Simulation summary

rev-vdW-DF2 gives the elementary step SiClI₂* → SiClI* + I* over the silicon-terminated (021) facet of C49-phase TiSi₂ (axis convention a < c < b) (remark: the surface itself rearranges; further bonds break past the saddle) a rigid-slab imaginary frequency at the first-order saddle point, given as a positive number of 20 cm^-1 and a net Bader charge of the adsorbate at the transition state of -0.80 e.